DFT results

Si(111), with one H on each top Si atom, etch step (*Si)2Si(OH)2 + H2O2(g) → (*Si)Si(OH)3 + *Si(OH) (H2O2 breaking the Si-Si back bond; once the site has reacted with 1 H2O), 1.15 nm² cell / r2SCAN+rVV10 / ΔZPE of reaction (separated reactants → product) 0.09 eV
amorphous Si3N4 with 4.3 NH2 and 4.3 NH per nm², etch step (*N)3Si(NH2) + HF(g) + HF(g) → (*N)2SiF(NH2) + *NH + HF(g) (HF breaking the Si-N back bond, with a second HF as the proton's relay), Si site, starting Si-N bonds (Å): 1.73, 1.73, 1.79, 1.79, cell 1.16 nm² / r2SCAN+rVV10 (remark: its edge-sharing tetrahedra may be unusually reactive; one patch of a glass that a learned potential made; one site of one small amorphous model; the surface is metastable, as it has a lower form) / zero-point vibrational energy correction to the overall reaction energy, separated reactants to separated products 0.13 eV
otherwise hydrogen-covered silicon (001)-(2×1) surface, reaction F* + H* → HF(g) (recombinative desorption) at neighbouring atoms of two dimers in one row (Ge-F and Ge-H), surface supercell of 2.36 nm² / r2SCAN+rVV10 (remark: a state with two lone dangling bonds may have a lower, spin-polarized form) / zero-point energy correction to the reaction energy to the separated products -0.01 eV
amorphous-phase AlN, reaction Al-N + H2O → Al-OH + H-N of one molecule with one Al-N bond, one representative bond, d(Al–N) = 1.87 Å, forming ∠Al–N–Al = 110° and 114°, attacked Al bound to 4 N, leaving N to 3 Al / r2SCAN+rVV10 (remark: a learned potential made the glass; other bonds change too; the molecule falls apart with no barrier; the attacked bond doesn't fully break) / ZPVE contribution to the reaction energy ΔE_r (w.r.t. the gas-phase reactant and guest-free glass) 0.14 eV
bare α-Al2O3(0001), etch step (*F)2(*O)3AlF → the surface without it + AlF3(g) (AlF3 leaving; once the site has reacted with 3 HF), 1.37 nm² cell / r2SCAN+rVV10 (remark: other bonds change too) / zero-point correction to the reaction energy to the separated products -0.03 eV
fluorinated monoclinic HfO2(001), with 7.6 bridging F per nm², etch step *HfF2 + HCl(g) → *HfF2-Cl + H (on 1 O) (HCl splitting its H-Cl bond), 1.06 nm² cell / r2SCAN+rVV10 (remark: the surface is metastable, as it has a lower form) / ΔZPE of reaction (separated reactants → product) 0.14 eV
clean Ge(001)-2×1, strained by −1.5% in its plane, reaction BH3(g) → BH2* + H* (dissociative adsorption) at the two atoms of one dimer (bare Ge and bare Ge), 2.48 nm² cell / r2SCAN+rVV10 (remark: other bonds change too) / ΔZPE of reaction (separated reactants → product) 0.06 eV
hydrogenated amorphous silicon nitride (SiN:H) with 20% H (modelled as Si44N62H26), reaction Si-N + HBr → Si-Br + H-N of one molecule with one Si-N bond, at one 1.74 Å bond picked for a low transition state, with the attacked Si bonded to 4 N, and the leaving N to 1 H and 2 Si at angles of 115° and 124° to the bond / r2SCAN+rVV10 (remark: the glass is a bond-switching model; the molecule falls apart with no barrier; the attacked bond doesn't fully break; includes a lasting rearrangement of the glass) / ZPVE contribution to the reaction energy ΔE_r (w.r.t. the gas-phase reactant and guest-free glass) 0.19 eV
bare Mo(110), reaction AlMe2(OiPr) → AlMe(OiPr)* + Me* (dissociative adsorption), 1.12 nm² cell / r2SCAN+rVV10 / ΔZPE of reaction (separated reactants → product) -0.06 eV
otherwise H-covered 4H-SiC(000-1) with bilayer steps, reaction SiH2(g) → SiH2* (addition to dangling bonds; the Si atom bridges the two sites) at an atom of a step's edge and a top atom bonded to it (bare Si and bare C), 2.62 nm² cell / r2SCAN+rVV10 (remark: a structure isn't fully relaxed) / ΔZPE of reaction (separated reactants → product) 0.18 eV
a-SiO2 with Si-CH3 species at an areal density of 4.1 nm⁻², etch step (*O)3Si(CH3) + HF(g) + H2O(g) → (*O)2SiF(CH3) + *OH + H2O(g) (HF breaking the Si-O back bond, with H2O as the proton's relay), Si site, reactant r(Si-O) = 1.62, 1.64, 1.67 Å and r(Si-C) = 1.85 Å, rupture of the 1.62 Å bond, A_cell = 1.45 nm² / r2SCAN+rVV10 (remark: may include the release of crowding strain; one patch of a glass that a learned potential made; one site of one small amorphous model) / zero-point contribution to ΔE_rxn from separated reactants to separated products 0.08 eV
Ru(0001) bearing 1.0 terrace F per nm², etch step *RuO2 + *F → RuO2F(g) (the Ru is an adatom, and takes F from the terrace), cell area 1.01 nm² / r2SCAN+rVV10 (remark: the open-shell product is less sure) / zero-point correction to the reaction energy to the separated products -0.02 eV
GaN(0001), with three Cl for every four top Ga atoms, etch step *GaCl + *N + HF(g) + HF(g) → *GaCl-F + *N-H + HF(g) (HF splitting its H-F bond over GaCl and N, with a second HF as the proton's relay), N site, starting N-Ga bonds (Å): 1.93, 1.94, 1.95, 1.98, cell 1.05 nm² / r2SCAN+rVV10 (remark: other bonds change too; the polar slab has an unscreened field; the product isn't quite the equation's) / zero-point vibrational energy correction to the overall reaction energy, separated reactants to separated products 0.12 eV
amorphous-phase HfSiO4, reaction Si-O + H2 → Si-H + H-O of one molecule with one Si-O bond, at one 1.59 Å bond between the attacked Si (bonded to 4 O) and the leaving O (bonded to 1 Si and 1 Hf, bond angle 103°), selected for its low transition state / r2SCAN+rVV10 (remark: a learned potential made the glass; other bonds change too; the attacked bond doesn't fully break) / ZPVE contribution to the reaction energy ΔE_r (w.r.t. the gas-phase reactant and guest-free glass) 0.27 eV